Computed values

Within DFT (PBEsol), interstitial F at the coincidence interface of C54 TiSi2(001) with N-terminated TiN(111) (one solute atom per 1.38 nm², matched at 7:19 surface cells, rotated by 4.2°, TiN strained by -3.1% and -3.6%, with a the shortest axis and c the longest) (remark: not checked against measurements; an idealized interface, with no sites tried inside the TiN) is found to have an E<sub>seg</sub>,min (bulk interstitial reference in TiSi<sub>2</sub>, negative = bound) of -2.73 eV. interstitial B at the coincidence interface of C54 TiSi2(001) with N-terminated wurtzite AlN(000-1) (solute density one per 0.79 nm², 4:9 coincidence cell, 0.1° rotation, AlN strained by 2.5% and 1.9%, cell setting with a shortest and c longest) was studied in r2SCAN meta-GGA (remark: not checked against measurements; an idealized interface, with no sites tried inside the AlN), where its E<sub>seg</sub>,min (bulk interstitial reference in TiSi<sub>2</sub>, negative = bound) equals -1.97 eV.